DFT results

HSE06 predicts that zinc(II) selenide (space group F-43m, cubic) has a theoretical band gap E_g with spin–orbit coupling (SOC) of 2.35 eV. Measurements on it find a band gap of 2.7 eV (bulk).
HSE06 predicts that BTO (space group P4mm, tetragonal) has a theoretical band gap E_g with spin–orbit coupling (SOC) of 3.28 eV. When BaTiO3 (perovskite) is measured, the band gap is 3.4 eV (thermal gap (electron-hole ionisation enthalpy), extrapolated to 0 K).